At the DFT-LDA level, a (101) film of Ru2BaAs2 (about 8 Å thick, orientation given in the ordered crystal's axes, with bismuth in place of the outermost arsenic) shows a DOS near EF (about ±0.2 eV) of 0.983 states/eV per atom. According to DFT (PBEsol), the (0 0 1) surface plane of RhIr2 [Immm, orthorhombic] (12.1 Å thick) has a DOS near EF (about ±0.2 eV) of 1.379 states/eV per atom. At the DFT (PBEsol) level, the (11-20) surface plane of Al2VHf3C2 [P3m1, trigonal] (6.3 Å thick) shows a DOS near EF (about ±0.2 eV) of 0.656 states/eV per atom. At the DFT (r2SCAN) level, the (100) surface of PdAg3 [Pmmn] (9.3 Å film) shows a DOS near EF (about ±0.2 eV) of 0.300 states/eV per atom. At the DFT (r2SCAN) level, the (1 1 0) surface plane of CuAu5 [P4/mmm, tetragonal] (8.1 Å thick) shows a DOS near EF (about ±0.2 eV) of 0.309 states/eV per atom. According to WC, a (0001) film of Au4Nb (roughly 12 Å in thickness, a {111} face of the cubic parent, outermost gold substituted with nickel) has a DOS near EF (about ±0.2 eV) of 1.706 states/eV per atom, a spin polarization near EF of -64.10 % and a highest spin moment of any atom of 0.654 Bohr magnetons. According to DFT (r2SCAN), the (0 0 1) surface plane of Ni2B [Pnma, orthorhombic] (9.3 Å thick) has a DOS near EF (about ±0.2 eV) of 0.545 states/eV per atom. At the DFT-LDA level, ZnPt2Si2 [C2/m, monoclinic] shows a DOS near EF (about ±0.2 eV) of 0.285 states/eV per atom. According to DFT (PBEsol), the (100) surface of CaPdAuAg [I-4m2] (4.2 Å film) has a DOS near EF (about ±0.2 eV) of 0.327 states/eV per atom. At the HSEsol level, Zr3HfSb2P2 [P3m1, trigonal] shows a DOS near EF (about ±0.2 eV) of 0.191 states/eV per atom. According to DFT-LDA, a sheet of AuF2 [Cmce] (1 layer) has a DOS near EF (about ±0.2 eV) of 0.628 states/eV per atom. According to DFT (r2SCAN), the (100) surface of Sc5PSe4 [I4/m] (4.3 Å film) (remark: doubtful) has a DOS near EF (about ±0.2 eV) of 0.658 states/eV per atom. At the hybrid DFT (HSE06) level, the (1 0 0) surface plane of Sn2Ti2Sc2O [I4/mmm, tetragonal] (10.3 Å thick) shows a DOS near EF (about ±0.2 eV) of 0.647 states/eV per atom. According to hybrid DFT (HSE06), the (10-10) surface plane of Sn3NiRh2La3 [P-62m, hexagonal] (12.9 Å thick) has a DOS near EF (about ±0.2 eV) of 0.385 states/eV per atom. At the BLYP level, NiLa2 [C2/m, monoclinic] shows a DOS near EF (about ±0.2 eV) of 1.203 states/eV per atom. At the HSEsol level, a (10-10) film of GaFe3 (thickness of about 13 Å, with substitution of the outermost Fe by Ni) shows a DOS near EF (about ±0.2 eV) of 0.340 states/eV per atom, a spin polarization near EF of -23.34 % and a highest spin moment of any atom of 3.024 Bohr magnetons.